Calculated properties

monoclinic-phase (001) HfO2 on top of a-SiO2, Hf atom (bonded to 2 H at 2.02 Å and 6 O at 2.10 to 2.40 Å; bonded to the added H; 1.4 Å into the monoclinic HfO2 from the interface) at an O vacancy with added 2 H (charge 0; 1.2 Å into the monoclinic HfO2 from the interface) in a stack by PBEsol ΔSCF on HSE06 geometries (remark: atoms' shifts narrowly missed their lab check; one small model of the interface; the frozen core made Hf's shifts 21% too large in test molecules) => Hf 4f binding energy shift with respect to the same atom without the defect -0.18 eV, contribution of initial-state effects to the hafnium 4f XPS shift compared with the same atom without the defect 0.03 eV, Hf 4f chemical shift due to final-state effects, relative to the same atom in the defect-free system -0.21 eV
monoclinic HfO2 [P21/c], Na on Hf's site, charge -3, atom: Hf with 7 O at 1.97 to 2.32 Å, 3.2 Å from the defect by HSE06 ΔSCF on r2SCAN geometries (remark: such values missed their lab check, which had only other elements; the frozen core may make Hf's shifts 10 to 20% too large) => EB(Hf 4f) − EB(Hf 4f, perfect crystal) -0.93 eV